DFT results

[HISS] β-Si3N4 in P6_3/m, Cd_Si, net spin 1 μB at charge +1 and 2 μB at charge 0 (remark: the spin is unsure): configuration-coordinate difference ΔQ between the q = +1 and q = 0 equilibrium geometries = 4.46 amu^½ Å, maximum atomic displacement between charge states +1 and 0 = 0.79 Å